DFT results

formula	space group	case	functional	remark	result	experiment
Sc$_{2}$Hf$_{3}$Fe	P6$_{3}$/mmc, No. 194	-	DFT (PBEsol)	-	ΔE$_{f}$ 0.05 eV atom⁻¹	-
W$_{2}$MoS$_{5}$Te	P3m1, No. 156	-	GFN1-xTB (tight binding)	doubtful: it relaxed to a cell whose proportions differ from the given one's by over 8%	hole effective mass (harmonic mean over directions) 1.130 m_e	-
Hf$_{2}$CAs	P6$_{3}$/mmc, No. 194	-2% biaxial strain in the (0001) plane	HISS	-	calculated energy gap 0.00 eV	-
gadolinium oxide	P6$_{3}$/mmc, No. 194	-	hybrid DFT (HSE06)	-	compression modulus 136 GPa	Gd2O3 (cubic C-type, Ia-3): bulk modulus 134 GPa (pressure derivative fixed at 4)
Ta$_{3}$W$_{2}$Nb	Cmmm, No. 65	-	PET-OMat-S (machine-learned potential)	-	ΔE$_{f}$ -0.05 eV atom⁻¹	-
TaTi$_{3}$Bi$_{2}$P$_{2}$	P3m1, No. 156	-	SCAN+rVV10	-	spectral reflectance at 589 nm 48.57 %; refractive index at a wavelength of 589 nm 3.263; extinction coefficient k at 589 nm 2.684; refractive index at a wavelength of 193 nm 1.725; extinction coefficient k at 193 nm 2.362	-
Nb$_{2}$Os$_{3}$Sn$_{2}$	R3m, No. 160	-2% uniaxial strain along [0001]	DFT (PBEsol)	-	elastic strain energy 6.111 meV per atom; uniaxial normal stress (compression negative) -5.577 GPa	-
CoPt$_{2}$Ni$_{8}$	C2/m, No. 12	-	vdW-DF-cx	-	net spin moment 0.66 μ_B/atom	-
Na$_{3}$PuO$_{4}$	Fmmm, No. 69	+3.6% biaxial strain in the (001) plane	DFT (PBEsol)	-	net spin moment 0.38 μ_B/atom	-
Nb3Ru6AlNi2	Immm	on the lattice of Nb3Ru6Ti2Al	hybrid DFT (HSE06)	-	average DOS within approximately ±0.4 eV of the Fermi level 0.714 states/eV per atom	-
ZrTiTa2Hf4Ge4	Pmm2	-	DFT (PBEsol)	-	ΔE$_{f}$ -0.39 eV atom⁻¹	-
3R-InAgO$_{2}$	-	-	SCAN+rVV10	-	average electron effective mass 0.31 m_e	-
C$_{8}$H$_{8}$N$_{4}$O$_{2}$	P2$_{1}$/c, No. 14	at 1.5 GPa	HSE06+D3	-	lattice parameter a 6.499 Å; unit cell dimension b 3.794 Å; lattice parameter c 14.99 Å; mass density 1.760 g/cc; average distance from each atom to its closest neighbor 1.134 Å; minimum first-shell distance around H 1.007 Å	-
Al6Se3S2	R-3m	on the lattice of In6Se3S2	DFT (LDA)	-	average DOS within approximately ±0.4 eV of the Fermi level 0.195 states/eV per atom	-
Ge2ZnO2Cl2	C2/m	-	mBJ	-	calculated direct band gap 3.416 eV	-
La$_{2}$Au$_{4}$Zn$_{2}$AlGa	C222, No. 21	+3.6% shear strain between [100] and [010]	DFT (r2SCAN)	doubtful: the k-mesh, or the interpolation on it, may be too coarse	minimum first-shell distance around La 3.299 Å	-